scandium indium sulfide Sc₃InS₆ (space group R3), Cr-for-Sc substitution, site 3a at 0 0 0.2 by r2SCAN with HSE06 band edges => emission width at 300 K (hole capture at charge -1) 0.34 eV
ordered MgSe₀.₈S₀.₂ (105) surface (space group Immm), Mg₅Se₄S-terminated, with Mg₅Se₄S beneath by r2SCAN meta-GGA => empty surface states below conduction bottom 0.12 eV, tensile surface stress averaged over directions 1.5 N/m
chalcopyrite copper aluminum selenide, Al-site vacancy by HSE06 hybrid DFT (remark: further charges may be stable) => transition level above valence band (-1/-2) 0.98 eV, transition level below conduction band (-1/-2) 1.30 eV, transition level above valence band (-2/-3) 1.42 eV, transition level below conduction band (-2/-3) 0.86 eV
bismuth aluminum oxide Bi₂Al₄O₉ (space group Pbam), Pb-for-Bi substitution, in the growth that favours it most by r2SCAN with HSE06 band edges => formation energy with Fermi level in mid gap 0.32 eV
Cs4Re6(CN)4S9 (space group P-1), (11-1) surface, ending in 2 N (out of CsN2S2) over Cs (out of Cs2S2), 2 C, CsS2 (out of Cs2S2), 2 S, 2 Re, CsS2 (out of CsN2S2) and CsN2S2, from the bulk band edges by HSE06 hybrid DFT => electron affinity 3.1 eV
iron(II) diphosphate (001) surface (space group P1̄), terminated by 2 O, with Fe beneath, from the bulk band edges by HSE06 hybrid DFT => ionization energy 6.2 eV
titanium vanadium carbide Ti₃VC₂ (space group Imma), (011) surface plane, C-terminated, with 2 Ti beneath by r2SCAN meta-GGA => tensile surface stress averaged over directions 1.3 N/m
MgSnP2 (space group I-42d), Sn on P's site by r2SCAN with HSE06 band edges => zero phonon line (hole capture at charge -1) 1.28 eV, relaxation energy (hole capture at charge -1) 0.20 eV, mean phonon energy (hole capture at charge -1) 29 meV, lower bound on the Huang Rhys factor (hole capture at charge -1) 6.9, classical barrier to nonradiative capture (hole capture at charge -1) 1.42 eV, emission peak if radiative (hole capture at charge -1) 1.08 eV
K₃Os(SO₂)(CN)₄·H₂O (001) surface (space group P1̄), terminated by H (out of NH), with H, O, 2 K, 2 N, O, 2 C, N (out of NH) and S beneath by r2SCAN+rVV10 => outer atoms move out from slab middle (H) -2.11 Å
hafnium germanide Hf₅Ge₃ (space group P6₃/mcm), dilute B-for-Ge substitution by r2SCAN meta-GGA (remark: with a chemical potential of -1.13 eV for the replaced atom) => heat of solution from its element 0.27 eV
ordered Sr₀.₂Ca₀.₈O (space group C2/m), Mn-for-Ca substitution, site 4i at 0.4 0 0.6 by HSE06 hybrid DFT => transition level above valence band (+2/+1) 1.13 eV, transition level below conduction band (+2/+1) 4.03 eV, transition level above valence band (+1/0) 1.98 eV, transition level below conduction band (+1/0) 3.18 eV
KNaThF6 (space group P-3), (10-10) surface, ending in half a plane of Na over F, from the bulk band edges by HSE06 hybrid DFT => electron affinity -0.3 eV